DFT results

Within GGA-PBEsol, CsSiTe3 (P-1) is found to have a shear modulus (Hill average) of 6.41 GPa, a Young's modulus (Hill average) of 16.42 GPa, a Poisson's ratio (Hill average) of 0.281, a longitudinal speed of sound in a polycrystal of 2.103 km/s and a transverse speed of sound in a polycrystal of 1.160 km/s.
TaAuCu intermetallic (P-6m2) was studied in MACE-MPA-0 (machine-learned potential), where its shear modulus (Hill average) equals 65.28 GPa, its Young's modulus (Hill average) equals 178.9 GPa, its elastic constant C11 equals 354.9 GPa, its elastic constant C12 equals 192.9 GPa, its elastic constant C13 equals 152.1 GPa and its elastic constant C33 equals 361.7 GPa.
Within PET-OMat-S (machine-learned potential), Nb4Co4Ga2BiSb (I-4) is found to have a shear modulus (Hill average) of 72.17 GPa, a Young's modulus (Hill average) of 186.0 GPa, a highest zone-centre vibration of the computed cell of 271.4 cm⁻¹, an energy of mixing from Nb2Co2GaSb and Nb2Co2GaBi in the I-42d structure of 2.416 meV/atom, a Poisson's ratio (Hill average) of 0.289 and a longitudinal speed of sound in a polycrystal of 5.271 km/s.
half-Heusler NbIrSn was studied in r²SCAN, where its shear modulus (Hill average) equals 78.44 GPa, its Young's modulus (Hill average) equals 206.7 GPa, its elastic constant C11 equals 285.3 GPa, its elastic constant C12 equals 140.1 GPa and its elastic constant C44 equals 82.57 GPa.
Within PET-MAD-S 1.6 (machine-learned potential), ordered In0.5Al0.25Ga0.25Te0.25Se0.75 (Cm) is found to have a shear modulus (Hill average) of 12.97 GPa, a Young's modulus (Hill average) of 32.20 GPa, a highest zone-centre vibration of the computed cell of 392.3 cm⁻¹, an energy of mixing from In2AlGaSe4 and In2AlGaTe4 in the Cm structure of 8.761 meV/atom, a Poisson's ratio (Hill average) of 0.241 and a longitudinal speed of sound in a polycrystal of 2.769 km/s.
Within PET-MAD-S 1.6 (machine-learned potential), Na2MgSbH (P4/mmm) is found to have a shear modulus (Hill average) of 28.27 GPa, a Young's modulus (Hill average) of 65.84 GPa, an elastic constant C11 of 91.75 GPa, an elastic constant C12 of -6.61 GPa, an elastic constant C13 of 19.80 GPa and an elastic constant C33 of 47.86 GPa.
Al3P2As (Pmm2) was studied in GFN1-xTB (tight binding), where its shear modulus (Hill average) equals 35.10 GPa, its Young's modulus (Hill average) equals 90.14 GPa, its Poisson's ratio (Hill average) equals 0.284, its Vickers hardness (empirical estimate) equals 5.300 GPa, its longitudinal speed of sound in a polycrystal equals 6.432 km/s and its transverse speed of sound in a polycrystal equals 3.533 km/s.
Within PET-OMat-S (machine-learned potential), IrRh5Ni3 intermetallic (P31m) is found to have a shear modulus (Hill average) of 126.4 GPa, a Young's modulus (Hill average) of 321.1 GPa, an elastic constant C11 of 431.6 GPa, an elastic constant C12 of 149.5 GPa, an elastic constant C13 of 129.5 GPa and an elastic constant C33 of 417.1 GPa.
barium gold phosphide (Ba2AuP) (Fm-3m) was studied in PET-OMAD-S (machine-learned potential), where its shear modulus (Hill average) equals 22.90 GPa, its Young's modulus (Hill average) equals 58.08 GPa, its elastic constant C11 equals 82.96 GPa, its elastic constant C12 equals 21.20 GPa, its elastic constant C44 equals 18.71 GPa and its Poisson's ratio (Hill average) equals 0.268.
cesium vanadium chloride (CsVCl6) (F-43m) was studied in GGA-PBEsol, where its shear modulus (Hill average) equals 2.00 GPa, its Young's modulus (Hill average) equals 5.42 GPa, its elastic constant C11 equals 7.83 GPa, its elastic constant C12 equals 5.36 GPa and its elastic constant C44 equals 2.77 GPa.
copper titanium telluride (Cu2TiTe3) (Imm2) was studied in SevenNet-0 (machine-learned potential), where its shear modulus (Hill average) equals 7.62 GPa, its Young's modulus (Hill average) equals 21.55 GPa, its Poisson's ratio (Hill average) equals 0.414, its longitudinal speed of sound in a polycrystal equals 3.055 km/s, its transverse speed of sound in a polycrystal equals 1.172 km/s and its elastic Debye temperature equals 130.6 K.
ordered Rb2Se0.5Te0.5 (R-3m) was studied in PET-OMat-S (machine-learned potential), where its shear modulus (Hill average) equals 5.87 GPa, its Young's modulus (Hill average) equals 15.28 GPa, its elastic constant C11 equals 20.08 GPa, its elastic constant C12 equals 8.91 GPa, its elastic constant C13 equals 9.44 GPa and its elastic constant C33 equals 19.96 GPa.
Within GGA-PBEsol, ZnScGaSe3Te (P1) is found to have a shear modulus (Hill average) of 10.59 GPa, a Young's modulus (Hill average) of 28.28 GPa, a Poisson's ratio (Hill average) of 0.335, a longitudinal speed of sound in a polycrystal of 2.991 km/s and a transverse speed of sound in a polycrystal of 1.490 km/s.
CsCaCO3F (P-6m2) was studied in GGA-PBEsol, where its shear modulus (Hill average) equals 20.82 GPa, its Young's modulus (Hill average) equals 55.31 GPa, its elastic constant C11 equals 83.01 GPa, its elastic constant C12 equals 35.64 GPa and its elastic constant C13 equals 39.31 GPa.
Within PET-MAD-S 1.6 (machine-learned potential), ordered Ba0.5Ca0.5F (R-3m) is found to have a shear modulus (Hill average) of 23.60 GPa, a Young's modulus (Hill average) of 59.48 GPa, an elastic constant C11 of 73.47 GPa, an elastic constant C12 of 22.72 GPa, an elastic constant C13 of 24.42 GPa and an elastic constant C33 of 82.79 GPa.
Within GGA-PBEsol, cesium sodium lanthanum iodide (CsNa2LaI6) (R3) is found to have a shear modulus (Hill average) of 3.60 GPa, a Young's modulus (Hill average) of 9.73 GPa, an elastic constant C11 of 15.88 GPa, an elastic constant C12 of 9.94 GPa and an elastic constant C13 of 7.84 GPa.
Within PET-OMat-S+D3(BJ) (machine-learned potential), KBaAs (F-43m) is found to have a shear modulus (Hill average) of 8.56 GPa, a Young's modulus (Hill average) of 22.92 GPa, an elastic constant C11 of 41.86 GPa, an elastic constant C12 of 14.68 GPa, an elastic constant C44 of 6.22 GPa and a Poisson's ratio (Hill average) of 0.339.
AuAgCu intermetallic (I4mm) was studied in PET-OMAD-S (machine-learned potential), where its shear modulus (Hill average) equals 38.12 GPa, its Young's modulus (Hill average) equals 104.8 GPa, its elastic constant C11 equals 199.4 GPa, its elastic constant C12 equals 100.8 GPa, its elastic constant C13 equals 125.2 GPa and its elastic constant C33 equals 155.8 GPa.
Within EAM (force field), Ti2AgAl3 intermetallic (Cmmm) (remark: doubtful: it relaxed to a cell whose proportions differ from the given one's by over 8%) is found to have a shear modulus (Hill average) of 19.70 GPa, a Young's modulus (Hill average) of 53.89 GPa, a Poisson's ratio (Hill average) of 0.368, a longitudinal speed of sound in a polycrystal of 4.565 km/s, a transverse speed of sound in a polycrystal of 2.087 km/s and an elastic Debye temperature of 270.2 K.
Within PET-MAD-S 1.6 (machine-learned potential), LaCoPoO6 (P312) is found to have a shear modulus (Hill average) of 52.92 GPa, a Young's modulus (Hill average) of 140.6 GPa, an elastic constant C11 of 239.9 GPa, an elastic constant C12 of 119.0 GPa, an elastic constant C13 of 96.17 GPa and an elastic constant C33 of 161.8 GPa.
Within rVV10, Ca3CdF4Cl4 (Pm) is found to have a shear modulus (Hill average) of 13.28 GPa, a Young's modulus (Hill average) of 34.27 GPa, a highest zone-centre vibration of the computed cell of 356.7 cm⁻¹, an energy of mixing from CdFCl and CaFCl in the R-3m structure of -4.902 meV/atom and a Poisson's ratio (Hill average) of 0.290.
Sc2CSe (P6_3/mmc) was studied in PET-OMAD-S (machine-learned potential), where its shear modulus (Hill average) equals 84.45 GPa, its Young's modulus (Hill average) equals 203.2 GPa, its elastic constant C11 equals 217.7 GPa, its elastic constant C12 equals 53.62 GPa, its elastic constant C13 equals 64.56 GPa and its elastic constant C33 equals 225.7 GPa.
MnZn4 (Im-3m) was studied in PET-OMat-S (machine-learned potential) (remark: not the ground state), where its shear modulus (Hill average) equals 21.09 GPa, its Young's modulus (Hill average) equals 55.83 GPa, its highest zone-centre vibration of the computed cell equals 287.4 cm⁻¹, its Poisson's ratio (Hill average) equals 0.324, its longitudinal speed of sound in a polycrystal equals 3.836 km/s and its transverse speed of sound in a polycrystal equals 1.960 km/s.